Simulation summary

SiO2/Si(001) stack (structure 4), mean line of the regular Si atoms inside the amorphous SiO2 in a stack
functional: PBEsol on HSE06 geometries
remark: one small model of the interface; the frozen core made Si's shifts 12% too large in test molecules
atom-to-atom standard deviation σ of the Si 2p chemical shift (initial state): 0.15 eV

SiO2-on-Si3N4 structure, mean line of the regular Si atoms inside the amorphous Si3N4 in a stack
functional: PBEsol on HSE06 geometries
remark: one small model of the interface; the frozen core made Si's shifts 12% too large in test molecules
atom-to-atom standard deviation σ of the Si 2p chemical shift (initial state): 0.30 eV

unstrained Si0.25Ge0.75(001) with an overlayer of SiO2, mean line of the regular Si atoms inside the amorphous SiO2 in a stack
functional: PBEsol on HSE06 geometries
remark: one small model of the interface; the alloy is an ordered stand-in; the frozen core made Si's shifts 12% too large in test molecules
atom-to-atom standard deviation σ of the Si 2p chemical shift (initial state): 0.21 eV

SiO2 on Si0.75Ge0.25(110) strained to Si, mean line of the regular Si atoms inside the amorphous SiO2 in a stack
functional: PBEsol on HSE06 geometries
remark: one small model of the interface; the frozen core made Si's shifts 12% too large in test molecules
atom-to-atom standard deviation σ of the Si 2p chemical shift (initial state): 0.13 eV

La-doped HfO2/SiO2/Si(001), mean line of the regular Si atoms inside the amorphous SiO2 on the channel's lower face in a stack
functional: PBEsol on HSE06 geometries
remark: one small model of the interface; the frozen core made Si's shifts 12% too large in test molecules
atom-to-atom standard deviation σ of the Si 2p chemical shift (initial state): 0.31 eV

nitrided SiO2 film on a 4H-SiC(11-20) substrate, mean line of the regular Si atoms inside the amorphous SiO2 in a stack
functional: PBEsol on HSE06 geometries
remark: one small model of the interface; the frozen core made Si's shifts 12% too large in test molecules
atom-to-atom standard deviation σ of the Si 2p chemical shift (initial state): 0.14 eV

Si3N4 on (001) silicon, mean line of the regular Si atoms inside the Si in a stack
functional: PBEsol on HSE06 geometries
remark: one small model of the interface; the frozen core made Si's shifts 12% too large in test molecules
atom-to-atom standard deviation σ of the Si 2p chemical shift (initial state): 0.13 eV

amorphous ZrO2/amorphous SiO2 heterostructure, mean line of the regular Si atoms inside the amorphous SiO2 in a stack
functional: PBEsol on HSE06 geometries
remark: one small model of the interface; the frozen core made Si's shifts 12% too large in test molecules
atom-to-atom standard deviation σ of the Si 2p chemical shift (initial state): 0.19 eV

Al2O3/SiO2 on a (001)-oriented silicon substrate, mean line of the regular Si atoms inside the amorphous SiO2 on the channel's upper face in a stack
functional: PBEsol on HSE06 geometries
remark: one small model of the interface; the frozen core made Si's shifts 12% too large in test molecules
atom-to-atom standard deviation σ of the Si 2p chemical shift (initial state): 0.32 eV